Simulation summary

formula	space group	theory	remark	net magnetic moment [μB per atom]
cubic perovskite GdAlO₃	-	r²SCAN	-	0.00
MnNiRhGe	F-43m	r²SCAN	-	1.22
NbRh intermetallic	No. 10	r²SCAN	-	0.00
Tl4WO5	Pc	r²SCAN	-	0.00
CaTiF₆ (calcium titanium fluoride)	No. 225	r²SCAN+U	-	0.00
ScCo₂Si₂ (scandium cobalt silicide)	No. 129	r²SCAN	-	0.00
O5 S1 V1	No. 85	PBE	-	0.14
BaNiH₃ (barium nickel hydride)	No. 194	r²SCAN	-	0.00
CsSrThF7	Imm2	HSE06	-	0.00
CaTi₃Bi₄ intermetallic	No. 69	r²SCAN	-	0.00
BaSnS₂ (barium tin sulfide)	No. 14	r²SCAN	-	0.00
O12 Ra4 Si3 Ti1	No. 1	HSE06	-	0.00
baddeleyite-type TaON	-	HSE06	-	0.00
Ta₂H (tantalum hydride)	No. 146	r²SCAN	-	0.00
CsLi₂FeF₆ (cesium lithium iron fluoride)	No. 71	r²SCAN+U	-	0.00
La5Sb2As2Te	P63/mmc	r²SCAN	-	0.00
CaCo₃C (calcium cobalt carbide)	No. 221	r²SCAN	-	0.00
Ir1 P1 S1	No. 29	PBE	-	0.00
Y₂Mg₃PdSb₄ (yttrium magnesium palladium antimonide)	No. 164	r²SCAN+rVV10	-	0.00
B2 TiCo	-	PBE	-	0.43
PdGeSe	F-43m	r²SCAN+rVV10	-	0.00
K2FeVO5	P21	r²SCAN+U	-	0.00
LiV₄O₅ (lithium vanadium oxide)	No. 87	r²SCAN	-	0.00
La₄Zr₃O₁₂ (lanthanum zirconium oxide)	No. 2	PBE	-	0.00
Ge2 O7 Y2	No. 12	r²SCAN	-	0.00
YGa intermetallic	No. 141	PBE	-	0.00
O7 Pd1 S1 V1	No. 4	r²SCAN+rVV10	-	0.00
NiSn(BO3)2	R-3	r²SCAN+U	the magnetic order is undecided	0.20
H1 S1 Si1	No. 80	r²SCAN	-	0.00
MgTiF₆ (magnesium titanium fluoride)	No. 148	r²SCAN	-	0.00
TmPt₄Tl intermetallic	No. 216	r²SCAN	4f moments left out	0.00
CeCuOSe	P4/nmm	PBE	-	0.25